Calculated properties

## amorphous InGaZnO_x (In/Ga/Zn molar ratio 5/1/6), O atom (neighbours Zn at 1.97 Å (which has 5 O), In at 2.04 Å (6 O), In at 2.15 Å (5 O), Zn at 2.41 Å (5 O)), melt-quench model no. 4, without defects, 1 eV smearing, energy calibration from the experimental ZnO peak position
r2SCAN with a full core hole results
remark: such values missed their lab check; a learned potential made the glass
O K-edge absorption onset at a cross section of 0.25 Mb: 531.21 eV
normalized first moment of the O K-edge XAS spectrum over 528–548 eV: 538.34 eV
location of the 1st of 4 maxima in the O K-edge absorption cross-section: 532.8 eV
energy of the 2nd of 4 maxima in the oxygen K-edge X-ray absorption spectrum: 535.3 eV
photon energy at the 3rd of 4 O K-edge absorption maxima: 541.1 eV
O K-edge XAS peak position (4th of 4 peaks): 544.1 eV

## bulk solid CdF2 [Fm-3m], etch reaction CdF2(s) + HCl(g) → CdFCl(g) + HF(g)
ωB97M-V//r2SCAN+rVV10 results
remark: only r2SCAN+rVV10 has a lab check's verdict
ΔE_overall per atom removed: 2.33 eV

## hydrogen-terminated 4H-SiC (0001) with bilayer-height steps, reaction H* + H* → H2(g) (recombinative desorption) at two neighbouring atoms of a step's edge (C-H and C-H), 2.62 nm² slab cell
HSE06-D3(BJ)//r2SCAN+rVV10 results
remark: r2SCAN+rVV10 missed its lab check on barriers; a higher saddle may lie on the way; a spin crossing wasn't calculated; the saddle covers only part of the step
Ea: 4.75 eV

## bare (0001) face of ruthenium, (cyclopentadienyl)tris(dimethylamido)hafnium adsorbed on a full inhibitor layer of hexafluoroacetylacetone (enol) (bound by Hhfac → C5HO2F6* + ½ H2; 2.5 per nm²), less one molecule per cell,, 1.57 nm² surface unit cell, gas-phase pressure of 10 Pa
transition-state theory on optB88-vdW//r2SCAN+rVV10 results
remark: not checked against measurements; with estimated vibrations
log10 of the equilibrium fractional coverage by the intact molecule at 250 °C, ignoring reactions: 0.0

## bare W(110), ordered monolayer of the phosphonic acid C12H11O3P (R-PO(OH)2 → RPO3H* + ½ H2, R = biphenyl-4-yl), 4.72 molecules per nm², 2 per cell
rev-vdW-DF2 results
remark: this kind of calculation missed its lab check
monolayer height, measured from the uncoated surface's highest atom to the molecules' highest atom with H omitted: 11.5 Å

## Mo substituting for Si at the coincidence interface of tetragonal MoSi2(110) with TiN(001), TiN strained 2.7% and -3.8% to fit a 6:12 surface-cell match at 1.7°, antisite density one per 1.06 nm²
DFT (PBEsol) results
remark: the same calculation in r2SCAN missed its lab check; an idealized interface, with no sites tried inside the TiN
Rice–Wang ΔW_sep per antisite atom, antisite on the MoSi2 fracture surface (negative = embrittling): 1.18 eV

## gas-phase reaction Zn(iPr)Cl → ZnHCl + propene
CCSD(T)//PBE0-D3(BJ) results
remark: not checked against measurements
one-step activation enthalpy at 298 K: 215.6 kJ mol⁻¹

## cleavage of the CBr2–I bond in gas-phase CBr2I
ωB97M-V//ωB97X-D3(BJ) results
remark: not checked against measurements
dissociation energy at 0 K: 1.64 eV

## gaseous TiOCl, name: chlorooxotitanium
binary-encounter-Bethe (BEB) theory on Hartree-Fock orbitals with an ωB97M-V threshold results
remark: not checked against measurements; its ionization threshold is unsure; Hartree-Fock's electronic state may differ from DFT's
total EI cross section (70 eV): 8.21 Å²
total EI cross section (100 eV): 8.12 Å²
total EI cross section (200 eV): 6.64 Å²
total EI cross section (500 eV): 4.01 Å²
total EI cross section (1000 eV): 2.46 Å²

## β-Si3N4(0001) covered with NH2 (6.0 nm⁻²) and NH (6.0 nm⁻²), band of the symmetric N-H stretch of weakly hydrogen-bonded NH2 bonded to Si (one mode per cell) at the reacting site after the step N-H* + SiH3(NiPr2) → N-SiH3* + HNiPr2, lateral cell size 1.5 nm²
r2SCAN+rVV10 results
remark: not checked against measurements; the product may have lower forms
IIR per cell (E ⊥ surface): 0.4 km/mol

## an extra Ir atom in amorphous Al2O3, charge +1, mean over cells
PBEsol on r2SCAN geometries results
remark: not checked against measurements; a learned potential made the glass; a lower path may be missing; a saddle is unconfirmed
energy barrier to migrate 10 Å from the most stable site: 3.13 eV

## MoO2Cl2 adsorbed on Si(100)-(2×1), with one OH and one H on each dimer, and every OH on the same side of the row, coverage 0.85 per nm², reacted: 1 of its O on 1 Si, its Mo on 1 Si, inserted into a surface bond, and in the surface 1 Si-Si bond opened
RPBE-D3//r2SCAN+rVV10 results
remark: not checked against measurements; other products may be lower
energy of reactive adsorption from the gas phase, negative for exothermic adsorption: -1.08 eV

## the gas-phase reaction Al(CH3CH(CH3)O)(CH3)2 + B(OH)(OSiH3)2 → Al(OB(OSiH3)2)(CH3CH(CH3)O)(CH3) + CH4, second reactant: a molecular model of boron's hydroxyl; surface modeled: silica
PBE0-D3(BJ)//ωB97X-D3(BJ) results
remark: not checked against measurements; the new group bends back onto the metal, which a surface may not allow
ΔrH(298 K): -165.9 kJ mol⁻¹

## a 2-atom Ir cluster on monolayer 1T-PtSe2, lowest form found, unreacted with the surface
HSE06+D3(BJ)//r2SCAN+rVV10 results
remark: the same calculation in r2SCAN+rVV10 missed its lab check; rests on an intact structure that is metastable against reacting with the surface; the flat form isn't level
energy gain per atom on clustering of isolated adatoms (positive if clustering is favorable): 0.84 eV
reaction energy for cluster(N) → cluster(N−1) + isolated adatom, all adsorbed: 1.68 eV
Eb = (E_slab + n E_atom − E_cluster/slab)/n: 3.39 eV

## NiSi [Pnma], isostructural with MnP, b axis shortest and c longest, compressed in the [001] direction and otherwise free to deform
r2SCAN meta-GGA results
lateral strain ε_lat parallel to [100] at 10% axial shortening: -0.2 %

## Ga2O3 (amorphous), O atom (bonded to 3 Ga; 2.98 Å from the defect) at an O vacancy (charge 0; the missing O was bonded to 4 Ga; nearest metals Ga at 1.5 Å, Ga at 1.8 Å, Ga at 2.3 Å, Ga at 2.3 Å and Ga at 3.4 Å)
LAK on r2SCAN geometries results
remark: such values missed their lab check; a learned potential made the glass
¹⁷O quadrupolar coupling constant C_Q: 5.04 MHz

## gas-phase dissociative ionization e⁻ + nBuOH → CH3CH2CH2CHOH + H⁺ + 2 e⁻, parent molecule: 1-butanol
CCSD(T)//ωB97X-D3(BJ) results
thermochemical threshold at 0 K: 17.63 eV

## Cu (fcc) STGB Σ13 [-111] (431)
PBEsol + Landauer transport results
remark: the same calculation in r2SCAN missed its lab check
specific resistance (resistance × area): 0.141 fΩ m²
mean electron reflectance: 14.1 %
Landauer conductance per unit area: 0.9954 ×10¹⁵ S/m²

## amorphous phase of ZrO2, one N2 molecule, most stable site in a single supercell, center 0.74 Å from the nearest unperturbed host atom, shortest guest–host distance d(N–Zr) = 2.43 Å, static
r2SCAN+rVV10 results
remark: a learned potential made the glass; bonds of the glass change; for the intact gas, which may also react with the glass
q_Bader(molecule): -0.14 e
bond distance within the molecule: 1.117 Å
greatest distance moved by any atom of the glass: 1.95 Å
glass-network distortion energy ΔE_dist: 1.30 eV
deformation energy E_def remaining after guest removal: 0.23 eV

## thermal ALD of TiAl on Al-terminated γ-TiAl(110) from Ti(CH3CH(CH3)O)4, then Al(CH3)3, doses: 10 Pa for 2 s then 100 Pa for 10 s, with 5 s purges
a mean-field microkinetic model on r2SCAN+rVV10//rev-vdW-DF2 (worse than guessing on published processes) results
remark: this model missed its lab check; the model has no sink for the precursor's carbon, so any that stays limits growth; saturation is unsure, as dense layers rebuild the surface; the slab's lower magnetic state isn't used; no growth of TiAl, with solid TiC favoured; that may be false, as this functional puts deposition too far uphill
net Al GPC at 100 °C: 0.00 atoms/nm²
net Ti GPC at 100 °C: 0.00 atoms/nm²

## O vacancy–N complex near the amorphous Al2O3/bixbyite In2O3(001) interface, d_int = 1.9 Å (in a-Al2O3, from interface #1)
HSE06 hybrid DFT results
remark: one site in one model
net spin polarization N↑ − N↓ in charge state +2: 1 μB
shortest bond length of the N atom, to O, charge state +2: 1.37 Å
IAO charge of the N atom, charge state +2: -0.32 e
Hirshfeld spin moment of the N atom carrying the most spin, charge state +2: 0.66 μB

## a bilayer of α-In2Se3 (fourfold side down) on α-In2Se3 (fourfold side up) in AcBbA BcCaB stacking, at -4% biaxial strain, sites lettered from the bottom, anions in capitals
DFT-LDA results
remark: not checked against measurements; a layer's own planes slip at some shifts, so it may keep its form only by symmetry
VBM relative to the vacuum level above: -6.137 eV
E_CBM w.r.t. the vacuum above the top surface: -5.719 eV

## the gas-phase reaction PH2(NiPr2) → PH2 + NiPr2
a collision-limit estimate on CCSD(T)//PBE0-D3(BJ) results
remark: not checked against measurements
upper-limit estimate of log10(k∞ / s⁻¹) at T = 200 °C: -10.0
upper-limit estimate of log10(k∞ / s⁻¹) at T = 300 °C: -4.9
upper-limit estimate of log10(k∞ / s⁻¹) at T = 400 °C: -1.3

## orthorhombic (Pca2_1) HfO2(111) ferroelectric capacitor with Ru(0001) electrodes at zero bias, 6 cation planes thick, hcp Ru strained to fit the film, abrupt single-domain model, polarization counted from cubic fluorite, polarized from bottom to top, with one O vacancy in the outermost layer at the top interface, one per 45 Å², neutral cell
RPBE on r2SCAN+rVV10 geometries results
remark: not checked against measurements
VFE (uncorrected, relative to O2 at 0 K): 3.42 eV